First-principles data

Within r2SCAN meta-GGA, Ba1 Ca1 Ge1 in #62 (600 K) is found to have a lattice thermal conductivity (a) of 0.64 W/(m K), a lattice thermal conductivity (b) of 0.77 W/(m K) and a lattice thermal conductivity (c) of 0.70 W/(m K).

Within r2SCAN+rVV10, K6MgBr8 in Fm-3m (at 300 K) is found to have a lattice thermal conductivity of 1.0 W/(m K), an isotopically pure lattice thermal conductivity of 1.0 W/(m K), a lattice thermal conductivity in 100 nm grains of 0.91 W/(m K), a lattice thermal diffusivity of 0.91 mm²/s, an isochoric heat capacity of 1.13 MJ/(m³ K) and a heat capacity weighted anharmonic linewidth percent of frequency of 5.5.